| Compound | System | Functional | Remark | out-of-plane IR intensity per cell [km/mol] |
|---|---|---|---|---|
| α-cristobalite SiO2(101) with 4.9 single silanols per nm² | band of the bend of OH bonded to Hf and Zn (mixed with the torsion of OH bonded to Hf; one mode per cell) at the reacting site after the step Hf-O-H* + ZnEt2 → Hf-O-ZnEt* + C2H6 (earlier: HfCl4 binds at O-H and loses Cl as HCl, then H2O replaces the grafted group's Cl with OH, releasing HCl (three times)), 1.6 nm² cell | r²SCAN+rVV10 | not checked against measurements; the product may have lower forms; less sure, as it couples to atoms that were held | 86 |